Co4PtNi15 [P4/mmm], Pd substituting for Co (site 2 of 2), 25% Pd
functional: r2SCAN
electronic density of states near the Fermi level (within about 0.4 eV): 1.087 states/eV per atom
spin polarization P close to the Fermi level: -72.47 %
total spin magnetic moment of the cell: 17.7 Bohr magnetons
highest spin moment of any atom: 2.084 Bohr magnetons

Ag3 Ni3 Pd2 [C2]
functional: TASK
net magnetic moment μ: 0.28 μ_B/atom

Cd6S5Se [C222], neutral Cd vacancy (next to 4 S), 24-atom cell
functional: r2SCAN
remark: doubtful: the moment doesn't fit the electron count, so bands are partly filled on this k-mesh
total spin magnetic moment of the cell: 1.698 Bohr magnetons
highest spin moment of any atom: 0.279 Bohr magnetons

Cu2 S1 Si1 Te3 Zn1 [Cm], Se substitutional on Te (SeTe) (site 1 of 2), 1 out of 12
functional: HISS+SOC
computed maximum bandgap in the neighbourhood of the Fermi energy: 1.379 eV
computed E_gap (HOMO-LUMO): 1.379 eV

Cr2 Mg2 O7, (110) thin film, film thickness ~15 Å, plane indexed on the ordered lattice, S replacing the outermost O atoms
functional: r2SCAN
highest spin moment of any atom: 1.478 Bohr magnetons

F1 I2 K1 Sn1 [P2_1/m], freestanding sheet, 2L
functional: rVV10
remark: doubtful
me*: 0.50 m₀

Hf1 S6 V1 Zr1 [R3], freestanding sheet, 2L
functional: r2SCAN+D3(BJ)
workfunction: 6.30 eV

SrO2 (strontium peroxide) [Immm], (100) slab, 18.9 Å thick layer
functional: PBEsol+D3(BJ)
remark: doubtful: it includes the strain energy of another functional's geometry
surface energy per unit area: 1.07 J m⁻²

NiAl2O4 (nickel aluminate) [Fd-3m], Zn substitutional on Al (ZnAl), 1 out of 16
functional: r2SCAN+rVV10
remark: doubtful: the cells may be in different spin or electronic states, so their differences needn't come from the stated change
electronic density of states near the Fermi level (within about 0.4 eV): 0.140 states/eV per atom
highest spin moment of any atom: 1.777 Bohr magnetons

Au3 Ba2 Ge1 Zn4 [P-4m2], neutral Au self-interstitial (Au_i), 30-atom host supercell
functional: BEEF-vdW
electronic density of states near the Fermi level (within about 0.4 eV): 0.432 states/eV per atom

Ni2 Pd1 Zn3 [P4/mmm], (110) slab, 3.9 Å thick layer
functional: r2SCAN
workfunction: 4.54 eV

HfIr2Ga [Fmmm]
functional: PET-OMat-S (machine-learned potential)
Voigt–Reuss–Hill shear modulus: 80.06 GPa
Young's modulus E in the Hill approximation: 213.4 GPa
second-order elastic constant C11: 272.7 GPa
second-order elastic constant C12: 192.7 GPa
second-order elastic constant C13: 170.7 GPa
second-order elastic constant C33: 304.3 GPa

Hf1 O4 Sn1 [P2/c], (010) slab, 11.5 Å thick layer
functional: LDA
electron affinity: 4.64 eV

Hf2 S5 Se3 Sn2 [P3m1], Al substitutional on Sn (AlSn) (next to 3 S and 3 Se), 1 out of 6
functional: MACE-MPA-0+D3(BJ) (machine-learned potential)
substitution energy: -0.79 eV

Co2 Cu1 Ta1 [P4/mmm], neutral vacancy on the Co sublattice (VCo), 32-atom cell, μi = μi(pure element)
functional: PET-OMat-S (machine-learned potential)
defect formation enthalpy ΔHf: 1.88 eV

stannite CuZn2InS4 [I-42m], (100) surface, 5.4 Å film
functional: HSE06
remark: doubtful: it includes the strain energy of another functional's geometry
surface energy per unit area: 1.49 J m⁻²

TaNb5W4Mo4 [Amm2]
functional: PBEsol
B0: 249 GPa

Mg4 Sr1 [I4/m], (001) slab, 10.6 Å thick layer
functional: HSE06
electronic density of states near the Fermi level (within about 0.2 eV): 0.572 states/eV per atom

Ga6 Y1 [P4/nbm], neutral vacancy on the Ga sublattice (VGa) (3-fold site), 28-atom host supercell
functional: HISS
electronic density of states near the Fermi level (within about 0.4 eV): 0.214 states/eV per atom

Al2S3 (aluminum sulfide) [C2/m], neutral vacancy on the S sublattice (VS) (site 2 of 3), 60-atom supercell, Al-rich conditions
functional: r2SCAN+rVV10
defect formation enthalpy ΔHf: 1.98 eV

Bi1 Ca4 I1 Te2 [I4/mmm], (100) slab, 15.8 Å thick layer
functional: PET-MAD-S 1.6 (machine-learned potential)
surface energy per unit area: 0.34 J m⁻²

As4 Bi1 La5 [I4/mmm], (110) slab, 9.3 Å thick layer
functional: rev-vdW-DF2
electronic density of states near the Fermi level (within about 0.2 eV): 0.084 states/eV per atom

In2 P1 Sb1 [P2_1/m]
functional: WC
electronic density of states near the Fermi level (within about 0.2 eV): 0.390 states/eV per atom

Pd8AuIn2 [C2/m], (100) surface, 13.4 Å film
functional: SG4
electronic density of states near the Fermi level (within about 0.2 eV): 0.637 states/eV per atom

Co1 O2 Rb5 Te1 [P4/mmm], Ba substitutional on Rb (BaRb) (10-fold site), 1 out of 20
functional: DSH
highest spin moment of any atom: 2.365 Bohr magnetons

B1 strontium oxide, vanadium substitutional on Sr, 1 out of 16
functional: PBEsol
total spin magnetic moment of the cell: 3 Bohr magnetons
highest spin moment of any atom: 2.460 Bohr magnetons

Ba1 Ca1 Mn1 Te3 [Cmcm], neutral Mn on the Te site (MnTe) (6-fold site), 36-atom host supercell
functional: AK13
remark: not the ground state
total spin magnetic moment of the cell: 33.01 Bohr magnetons
highest spin moment of any atom: 4.437 Bohr magnetons

Nb1 S4 W1 [R3m], neutral W on the Nb site (WNb) (site 2 of 2), 36-atom host supercell
functional: HSE06+D3(BJ)
electronic density of states near the Fermi level (within about 0.4 eV): 0.276 states/eV per atom

Hf2 In1 Zn1, (110) thin film, ca. 8 Å thick, outermost indium exchanged for aluminum
functional: HISS+SOC
workfunction: 3.96 eV

TiPd2Au4 [C2/m], Sc substituting for Ti, 1 in 4
functional: MACE-MPA-0 (machine-learned potential)
substitution energy: -1.09 eV

Cr5 V4 [I4/mmm], (110) slab, 12.2 Å thick layer
functional: HSE06
remark: doubtful: it includes the strain energy of another functional's geometry
surface energy per unit area: 3.18 J m⁻²

As6 Ga1 In7 Sb2 [Pm], neutral vacancy on the In sublattice (VIn) (site 2 of 7), 32-atom cell, μi = μi(pure element)
functional: LDA
remark: doubtful
defect formation enthalpy ΔHf: 2.32 eV